Simulation summary

With DFT (r2SCAN), we obtain for AgCuSbO4 [Imma] a volume of 12.8 Å³/atom. With DFT (r2SCAN), we obtain for Zr₅Y [#38] a nearest neighbours (Zr–Zr) of 3.18 Å and a nearest neighbours (Y–Zr) of 3.27 Å.